DFT results

Q: What does GGA-PBE give for BST50 (space group I4mm, #107) (remark: doubtful: the cell and its end members may not have kept one structure)?
A: The mixing energy relative to BaTiO3 and SrTiO3 in the P4mm structure is 6.787 meV per atom.